First-principles data

Formula	System	Method	min. optical phonon freq. at Γ (imag. as negative) [cm⁻¹]
wurtzite-kesterite AZTS	under biaxial strain of +1.5% in the (001) plane	GGA-PBEsol	37.69
cooperite (platinous sulfide)	ε_[100] = -1%, uniaxial	rev-vdW-DF2	103.5